Within r2SCAN+rVV10, Cs12O3Te2 in P21/m, no. 11 is found to have a density of 3.77 g/cc, an atomisation energy per atom of 2.45 eV/atom and a density of states at the Fermi energy of 0.18 per eV per atom.
Within r²SCAN, Ta2ZnN4 in Fd-3m, no. 227 is found to have a density of 9.66 g/cc, a signed distance to the hull of all other phases (positive above) of 30 meV/atom and an atomisation energy per atom of 6.21 eV/atom.
Within r²SCAN, NiCo3Ge4 in R3, no. 146 is found to have a density of 8.99 g/cc, an atomisation energy per atom of 4.33 eV/atom and a density of states at the Fermi energy of 0.444 per eV per atom.
Within r²SCAN, Ba3ZnRu2O9 in P63/mmc is found to have a density of 6.67 g/cc, a signed distance to the hull of all other phases (positive above) of -68 meV/atom and an atomisation energy per atom of 5.18 eV/atom.